Crystal	Space group	System	Method	Remark	A(⁹¹Zr) principal value (smallest in magnitude) [MHz]	⁹¹Zr principal hyperfine coupling constant of intermediate magnitude [MHz]	Largest-magnitude principal value of the ⁹¹Zr hyperfine tensor [MHz]
ordered Hf0.5Zr0.5O2	Pc	N_O–Y_Zr complex, polar orthorhombic phase, Hf and Zr in alternate (001) planes, charge +3, spin 1/2, on the O site with 1 Hf and 2 Zr at a mean 2.11 Å, about C1 symmetry, nucleus: Zr with 7 O at 2.07 to 2.36 Å, 3.2 Å from the atom with the most spin	HSE06	the isotropic part is numerically unsure by about 3 MHz; the isotropic part lacks core polarization	-12.1	-12.3	-21.0
monoclinic ZrO2	P21/c	N on O's site next to Ti on Zr's site, charge +2, spin 1/2, on the O site with 3 Zr at a mean 2.09 Å, about C1 symmetry, nucleus: Zr with 6 O at 2.05 to 2.27 Å and 1 N at 2.37 Å, 2.37 Å from the atom with the most spin	HSE06	hardly checked against measurements for such a metal; the isotropic part is numerically unsure by about 3 MHz; the isotropic part lacks core polarization	5.96	6.42	7.31